DFT results

OsB [I41md, no. 109] by r2SCAN meta-GGA → ab-plane ρ × λ 9.697 10⁻¹⁶ Ω m², ρλ along the c-axis 8.377 10⁻¹⁶ Ω m²
TaNbZnNi [P4mm] by r2SCAN meta-GGA → ab-plane ρ × λ 7.795 10⁻¹⁶ Ω m², ρλ along the c-axis 12.70 10⁻¹⁶ Ω m²
WAgGa [P4/nmm] by DFT (PBEsol) → ab-plane ρ × λ 25.02 10⁻¹⁶ Ω m², ρλ along the c-axis 38.99 10⁻¹⁶ Ω m², Poisson's ratio from the Hill-averaged bulk and shear moduli 0.337, longitudinal wave speed cL in a polycrystal 4.258 km s⁻¹, shear sound speed (polycrystalline) 2.114 km s⁻¹, ΘD (elastic) 281.5 K
MgCaRh2Ge2 [P4mm] by DFT (PBEsol) → ab-plane ρ × λ 17.59 10⁻¹⁶ Ω m², ρλ along the c-axis 19.57 10⁻¹⁶ Ω m², Poisson's ratio from the Hill-averaged bulk and shear moduli 0.285, longitudinal wave speed cL in a polycrystal 4.622 km s⁻¹, shear sound speed (polycrystalline) 2.534 km s⁻¹, ΘD (elastic) 318.4 K
Zr2In [I4/mmm, no. 139] by r2SCAN meta-GGA → ab-plane ρ × λ 9.279 10⁻¹⁶ Ω m², ρλ along the c-axis 16.01 10⁻¹⁶ Ω m²
BaMgAg [P-6m2, no. 187] by r2SCAN meta-GGA → ab-plane ρ × λ 16.93 10⁻¹⁶ Ω m², ρλ along the c-axis 25.12 10⁻¹⁶ Ω m²
B1 HfN, under biaxial strain of +2% in the (111) plane, other dimensions fixed by DFT (PBEsol) → ab-plane ρ × λ 6.684 10⁻¹⁶ Ω m², ρλ along the c-axis 6.954 10⁻¹⁶ Ω m², E_strain 17.84 meV/atom, average in-plane normal stress (+ tensile, − compressive) 11.93 GPa
ZrZn2Ge [I4/mmm] by DFT (PBEsol) → ab-plane ρ × λ 13.41 10⁻¹⁶ Ω m², ρλ along the c-axis 12.46 10⁻¹⁶ Ω m²
beta-Sn by DFT-LDA → ab-plane ρ × λ 7.889 10⁻¹⁶ Ω m², ρλ along the c-axis 9.080 10⁻¹⁶ Ω m²
CsCl-type RuAl, uniaxial [001] strain of -2.4% by TASK → ab-plane ρ × λ 5.721 10⁻¹⁶ Ω m², ρλ along the c-axis 5.186 10⁻¹⁶ Ω m²
RhCuAl4 [P3m1, no. 156] by DFT (PBEsol) → ab-plane ρ × λ 9.957 10⁻¹⁶ Ω m², ρλ along the c-axis 9.590 10⁻¹⁶ Ω m², Poisson's ratio from the Hill-averaged bulk and shear moduli 0.277, longitudinal wave speed cL in a polycrystal 6.047 km s⁻¹, shear sound speed (polycrystalline) 3.358 km s⁻¹, ΘD (elastic) 454.6 K
RuPd [P4/nmm, no. 129] by r2SCAN meta-GGA → ab-plane ρ × λ 4.186 10⁻¹⁶ Ω m², ρλ along the c-axis 10.75 10⁻¹⁶ Ω m²
WCu [P4/mmm, no. 123] by SG4 → ab-plane ρ × λ 5.177 10⁻¹⁶ Ω m², ρλ along the c-axis 9.511 10⁻¹⁶ Ω m²
MoIr [P-6m2, no. 187] by r2SCAN meta-GGA → ab-plane ρ × λ 6.102 10⁻¹⁶ Ω m², ρλ along the c-axis 5.771 10⁻¹⁶ Ω m²
TiGaAl2 [I4/mmm, no. 139], same cell size and shape as ZrGaAl2 by DFT (PBEsol) → ab-plane ρ × λ 14.49 10⁻¹⁶ Ω m², ρλ along the c-axis 17.30 10⁻¹⁶ Ω m²
LaScS2 [R3m] by DFT (PBEsol) → ab-plane ρ × λ 26.34 10⁻¹⁶ Ω m², ρλ along the c-axis 47.57 10⁻¹⁶ Ω m², Poisson's ratio from the Hill-averaged bulk and shear moduli 0.259, longitudinal wave speed cL in a polycrystal 5.748 km s⁻¹, shear sound speed (polycrystalline) 3.279 km s⁻¹, ΘD (elastic) 394.7 K